First-principles data

TlCuPtCl$_{6}$ [P312, no. 149] was studied in r2SCAN + SOC, where its spin-orbit-induced spin splitting in the valence band equals 2 meV and its spin splitting Δ$_{CB}$ equals 8 meV. Within r2SCAN + SOC, Mg3WN4 [Pmn21] is found to have a spin-orbit-induced spin splitting in the valence band of 1 meV and a spin splitting Δ$_{CB}$ of 1 meV.